Calculated properties

- TaV2Co6Ni3 in R-3m, no. 166: PBEsol average DOS within approximately ±0.4 eV of the Fermi level 0.833 states/eV per atom, near-EF spin polarization -18.24 %, largest local spin magnetic moment μ_spin 0.424 Bohr magnetons, mixing energy relative to VCo2Ni and TaCo2Ni in the R-3m structure 15.52 meV/atom
- dhcp Al in P63/mmc, neutral Al interstitial, 48-atom cell: PBE (remark: doubtful) average DOS within approximately ±0.4 eV of the Fermi level 0.442 states/eV per atom
- Ge3Si3C2 in P3m1, no. 156, Sb substituting for Ge (Sb_Ge) (next to 1 Ge and 3 Si), 1 in 12: PBE average DOS within approximately ±0.4 eV of the Fermi level 0.192 states/eV per atom
- Heusler LiIrGa2: SCAN average DOS within approximately ±0.4 eV of the Fermi level 0.367 states/eV per atom
- Lu2Pd2Pb in P4/mbm, no. 127: PBEsol average DOS within approximately ±0.4 eV of the Fermi level 0.508 states/eV per atom
- FePt2Ni5 in P4/mmm, Pd substituting for Ni (next to 8 Ni and 4 Pt), 20% Pd: LAK average DOS within approximately ±0.4 eV of the Fermi level 0.728 states/eV per atom, near-EF spin polarization -63.24 %, total spin moment ms of the cell 7.569 Bohr magnetons, largest local spin magnetic moment μ_spin 3.312 Bohr magnetons
- HgReO3 in Pm-3m, Ga substituting for Re, 1 in 8: r2SCAN average DOS within approximately ±0.4 eV of the Fermi level 0.480 states/eV per atom
- NbWS4 in P-6m2, Sb substituting for Nb, 1 in 4: vdW-DF average DOS within approximately ±0.4 eV of the Fermi level 0.240 states/eV per atom